Calculated properties

[r2SCAN] Y13Co2 [P-1]: shear modulus = 23 GPa, Young's modulus of elasticity = 58 GPa
[r2SCAN] Ca2AuSi2 [C2/m]: shear modulus = 34 GPa, Young's modulus of elasticity = 81 GPa
[r²SCAN+U] YMoO3 [Pnma]: shear modulus = 71 GPa, Young's modulus of elasticity = 190 GPa
[r2SCAN] MnCo3Si4 [R3]: shear modulus = 140 GPa, Young's modulus of elasticity = 349 GPa
[r2SCAN] MoAlGe [Fdd2]: shear modulus = 108 GPa, Young's modulus of elasticity = 269 GPa
[r2SCAN] D022-MgAl3: shear modulus = 40 GPa, Young's modulus of elasticity = 103 GPa
[r2SCAN] La5AsS4 [Immm]: shear modulus = 43 GPa, Young's modulus of elasticity = 110 GPa
[r²SCAN+U] MgCoO2 [P4/mmm]: shear modulus = 107 GPa, Young's modulus of elasticity = 267 GPa